DFT results

Compound  System  Method  Remark  Bond distance R(F–Hf) [Å]
fluorinated m-HfO$_2$(-111) slab with 18.3 F atoms per nm² of surface  surface F atom (bonded to Hf; 0.4 Å below the adsorbate-free surface's top heavy atom) beside intact adsorbed N2H4, adsorbed at an areal density of 0.76/nm²  r2SCAN+rVV10  the surface is metastable, as it has a lower form; a bond of the surface opens  1.91